Computed values

one-shot HSE06 on r2SCAN+rVV10 orbitals and geometries run on slab model of the tetragonal Hf0.5Zr0.5O2 (001) surface (P42/nmc, free-standing, 6 cation layers), 3.6 x 3.6 x 5.2 Å reference cell for hkl, interleaved Hf and Zr planes, top and bottom surfaces each with 3 H2O adsorbed per 26 Å² cell (remark: not checked against measurements; the film left that phase as it relaxed, and what it became depends on the search; some molecules are loosely bound and turn easily; sensitive to the arrangement of H; the k-mesh can miss a band edge) finished: ionisation energy (mean of both faces) = 7.28 eV, electron affinity (mean of both faces) = 1.51 eV, calculated band gap (counting any surface states) = 5.77 eV